Calculations on orthorhombic Hf$_{6}$CN$_{5}$ [Cmmm] with DFT (r2SCAN) yield a formation enthalpy of -1.8 eV per atom. Calculations on tetragonal ordered Mg$_{0.25}$Hg$_{0.25}$Zn$_{0.5}$Te [I-4] with DFT (r2SCAN) yield a formation enthalpy of -0.6 eV per atom. With hybrid DFT (HSE06), we obtain for tetragonal CaPd$_{12}$Sn$_{3}$ [P4/mmm] a formation enthalpy of -0.7 eV per atom. With WC, we obtain for rhombohedral SrCaRuCuO$_{6}$ [R3] (remark: doubtful: it includes the strain energy of another functional's geometry) a formation enthalpy of -1.7 eV per atom. Calculations on Nb5Ge [Cmmm] with SevenNet-l3i5 (machine-learned potential) (remark: doubtful: it relaxed to a cell whose proportions differ from the given one's by over 8%) yield a formation enthalpy of -0.1 eV per atom. Calculations on monoclinic Sc$_{5}$SnTe$_{5}$ [C2/m] with SOGGA (remark: doubtful: it includes the strain energy of another functional's geometry) yield a formation enthalpy of -1.1 eV per atom. Calculations on Ti3B4 [Immm] with MS-PBEl (remark: doubtful: it includes the strain energy of another functional's geometry) yield a formation enthalpy of -0.9 eV per atom. Calculations on tetragonal SrPtCuAs$_{2}$ [P4/nmm] with DFT (r2SCAN) yield a formation enthalpy of -0.8 eV per atom.